DFT results

* SrCoN3 (C2/m): r2SCAN conduction-band density-of-states effective mass 7.3 m_e, effective density of states in the conduction band at 300 K 4.9e+20 cm^-3, energy difference from the first conduction band to the next with the same spin 0.01 eV, hole effective mass m$_{p}$* 1.2 m_e, density of states effective mass of holes 4.4 m_e, effective density of states in the valence band at 300 K 2.3e+20 cm^-3
* C11H12N4O (C2/c): r2SCAN+rVV10 conduction-band density-of-states effective mass 7.5 m_e, effective density of states in the conduction band at 300 K 5.2e+20 cm^-3, energy separation to the next conduction band 0.00 eV, hole effective mass m$_{p}$* 10 m_e, density of states effective mass of holes 12 m_e, effective density of states in the valence band at 300 K 9.9e+20 cm^-3
* Rb$_{2}$HgTe$_{2}$ (#72): r2SCAN+rVV10 conduction-band density-of-states effective mass 1.2 m_e, effective density of states in the conduction band at 300 K 3.2e+19 cm^-3, energy separation to the next conduction band 0.71 eV, hole effective mass m$_{p}$* 1.5 m_e, density of states effective mass of holes 1.8 m_e, effective density of states in the valence band at 300 K 5.9e+19 cm^-3
* Co₂FeO₆Sn (R3, #146): r2SCAN+U conduction-band density-of-states effective mass 12 m_e, effective density of states in the conduction band at 300 K 1.1e+21 cm^-3, energy difference from the first conduction band to the next with the same spin 0.08 eV, energy separation to the opposite-spin conduction band minimum 0.44 eV, hole effective mass m$_{p}$* 3.1 m_e, density of states effective mass of holes 5.6 m_e
* AlBr₆Cs₂Li (Fm3̄m, #225): r2SCAN+rVV10 conduction-band density-of-states effective mass 0.41 m_e, effective density of states in the conduction band at 300 K 6.6e+18 cm^-3, energy separation to the next conduction band 2.64 eV, hole effective mass m$_{p}$* 1.5 m_e, density of states effective mass of holes 5.7 m_e, effective density of states in the valence band at 300 K 3.4e+20 cm^-3
* Li2NiMnTi2O8 (C2/m): r2SCAN+U conduction-band density-of-states effective mass 2.0 m_e, effective density of states in the conduction band at 300 K 6.9e+19 cm^-3, energy difference from the first conduction band to the next with the same spin 0.13 eV, hole effective mass m$_{p}$* 2.9 m_e, density of states effective mass of holes 5.9 m_e, effective density of states in the valence band at 300 K 3.6e+20 cm^-3
* Cs$_{4}$MnSb$_{2}$Br$_{12}$ (#166): r2SCAN+U+rVV10 conduction-band density-of-states effective mass 0.99 m_e, effective density of states in the conduction band at 300 K 2.5e+19 cm^-3, energy difference from the first conduction band to the next with the same spin 0.17 eV, hole effective mass m$_{p}$* 1.4 m_e, density of states effective mass of holes 2.7 m_e, effective density of states in the valence band at 300 K 1.1e+20 cm^-3
* K$_{4}$VF$_{6}$ (#167): r2SCAN+U conduction-band density-of-states effective mass 0.59 m_e, effective density of states in the conduction band at 300 K 1.1e+19 cm^-3, energy difference from the first conduction band to the next with the same spin 1.58 eV, density of states effective mass of holes 42 m_e, effective density of states in the valence band at 300 K 6.7e+21 cm^-3, VB1–VB2 splitting in the spin channel of the VBM 0.00 eV
* La$_{3}$ScAl$_{2}$O$_{9}$ (#164): r2SCAN conduction-band density-of-states effective mass 1.0 m_e, effective density of states in the conduction band at 300 K 2.5e+19 cm^-3, energy separation to the next conduction band 0.00 eV, hole effective mass m$_{p}$* 1.7 m_e, density of states effective mass of holes 6.3 m_e, effective density of states in the valence band at 300 K 4e+20 cm^-3
* Cs2Ni2PtSe4 (Fmmm): r2SCAN+rVV10 conduction-band density-of-states effective mass 6.0 m_e, effective density of states in the conduction band at 300 K 3.7e+20 cm^-3, energy separation to the next conduction band 0.14 eV, hole effective mass m$_{p}$* 1.9 m_e, density of states effective mass of holes 5.0 m_e, effective density of states in the valence band at 300 K 2.8e+20 cm^-3
* CdMoO₆U (P4₂nm, #102): r2SCAN+U conduction-band density-of-states effective mass 4.9 m_e, effective density of states in the conduction band at 300 K 2.7e+20 cm^-3, energy difference from the first conduction band to the next with the same spin 0.04 eV, energy separation to the opposite-spin conduction band minimum 0.19 eV, hole effective mass m$_{p}$* 2.1 m_e, density of states effective mass of holes 1.6 m_e
* KRuHCl$_{6}$ (#2): r2SCAN+rVV10 conduction-band density-of-states effective mass 6.3 m_e, effective density of states in the conduction band at 300 K 4e+20 cm^-3, energy difference from the first conduction band to the next with the same spin 0.17 eV, hole effective mass m$_{p}$* 10 m_e, density of states effective mass of holes 12 m_e, effective density of states in the valence band at 300 K 1.1e+21 cm^-3
* NaLiBe2F6 (C2/c): r2SCAN conduction-band density-of-states effective mass 0.67 m_e, effective density of states in the conduction band at 300 K 1.4e+19 cm^-3, energy separation to the next conduction band 2.85 eV, hole effective mass m$_{p}$* 13 m_e, density of states effective mass of holes 20 m_e, effective density of states in the valence band at 300 K 2.2e+21 cm^-3
* Ag$_{2}$HfTeO$_{6}$ (#225): r2SCAN conduction-band density-of-states effective mass 0.32 m_e, effective density of states in the conduction band at 300 K 4.6e+18 cm^-3, energy separation to the next conduction band 1.82 eV, hole effective mass m$_{p}$* 3.4 m_e, density of states effective mass of holes 6.9 m_e, effective density of states in the valence band at 300 K 4.6e+20 cm^-3
* C$_{6}$H$_{3}$ONCl$_{4}$ (#2): r2SCAN+rVV10 conduction-band density-of-states effective mass 4.5 m_e, effective density of states in the conduction band at 300 K 2.4e+20 cm^-3, energy separation to the next conduction band 0.20 eV, hole effective mass m$_{p}$* 5.2 m_e, density of states effective mass of holes 6.0 m_e, effective density of states in the valence band at 300 K 3.7e+20 cm^-3
* NbN2F5 (Imm2): r2SCAN+rVV10 conduction-band density-of-states effective mass 12 m_e, effective density of states in the conduction band at 300 K 1.1e+21 cm^-3, energy separation to the next conduction band 0.00 eV, hole effective mass m$_{p}$* 27 m_e, density of states effective mass of holes 20 m_e, effective density of states in the valence band at 300 K 2.3e+21 cm^-3